Simulation summary

- (100)-oriented molybdenum with 2.5 × 10¹⁴ fluorine atoms/cm² added to its bare surface, recoil ejection of F from the surface, outermost F atom with 2 F-Mo bonds to the surface, 5.9 eV recoil along the outward surface normal, 0.79 nm² cell, 0 K, single trajectory: r2SCAN molecular dynamics (remark: the fragment may still share charge with the slab where its flight was stopped) force on fluorine directed back towards the surface at 7.17 fs 2.73 eV/Å, force on fluorine directed back towards the surface at 15.37 fs 2.35 eV/Å, force on fluorine directed back towards the surface at 23.37 fs 1.76 eV/Å, force on fluorine directed back towards the surface at 34.65 fs 1.13 eV/Å, force on fluorine directed back towards the surface at 47.72 fs 0.48 eV/Å